DFT results

| Formula | Symmetry | System | Functional | Calculated E_gap [eV] | experiment |
|---|---|---|---|---|---|
| Zr2IrNiGe4 | Pm | +3% uniaxial strain along [001] | MS2 | 0.00 | - |
| Rb2ScSbTe4 | P2/m | - | HSE06 | 1.66 | - |
| orthorhombic yttrium(III) phosphide (YP) | Cmcm, #63 | - | HISS | 0.00 | YP (Fm-3m): band gap 1.0 eV |
| monoclinic Al6 As1 In2 P1 Sb6 | Cm, #8 | - | SOGGA11-X | 2.29 | - |
| orthorhombic lead diselenide (PbSe2) | Pbcn, #60 | - | HSE06 | 0.65 | - |
| ZnY2Cu2 | P4/mbm | - | HSE03 | 0.00 | - |
| cubic B3 N4 Sc1 | P-43m, #215 | - | HSE06 | 4.22 | - |
| monoclinic Cu1 Ni1 O2 | C2/m, #12 | 120° magnetic spiral | r2SCAN | 0.44 | Cu1 Ni1 O2 (phase not stated): band gap 2.4 eV (sol-gel film, grain size 115 nm) |